Formula, Method, Remark, Result
"hexagonal perovskite Ba₅Ta₄O₁₅ (0001) covered by fcc Pd (111), fit 2", r2SCAN+rVV10, this method failed a lab check: work of separation, work of separation (WoS) 0.749 J/m2
tetragonal Ba₃In₂O₆ (001) covered by cubic NaBr (100), r2SCAN+rVV10, -, work of separation (WoS) 0.780 J/m2; shortest distance across the interface 2.35 Å; dipole-induced potential shift at the interface 1.59 eV
P6222 NbGe2(0001) on Fddd Ag2SO4(001), r2SCAN+rVV10, this method failed a lab check: work of separation, work of separation (WoS) 1.45 J/m2
"rhombohedral Al₂O₃ (0001) covered by cubic BeS (110), fit 3", r2SCAN+rVV10, -, work of separation (WoS) 0.729 J/m2; shortest distance across the interface 1.58 Å; dipole-induced potential shift at the interface 1.45 eV
Pm-3m KZnF3(100) on I-4 Hg2GeSe4(001), r2SCAN+rVV10, -, work of separation (WoS) 0.489 J/m2; shortest distance across the interface 2.44 Å; dipole-induced potential shift at the interface 0.818 eV
Fm-3m ThGe(100) on I4/m Nb4N5(001), r2SCAN+rVV10, -, work of separation (WoS) 1.63 J/m2; shortest distance across the interface 2.15 Å; contact potential difference Φ(ThGe) − Φ(Nb₄N₅) 0.828 eV
trigonal ZrSe₂ (0001) covered by tetragonal MgF₂ (110), r2SCAN+rVV10, -, work of separation (WoS) 0.237 J/m2; shortest distance across the interface 2.99 Å; dipole-induced potential shift at the interface 0.135 eV
I4/mmm In(101) on P63/mmc Co(0001), r2SCAN+rVV10, -, work of separation (WoS) 2.38 J/m2; shortest distance across the interface 2.59 Å; contact potential difference Φ(In) − Φ(Co) -1.07 eV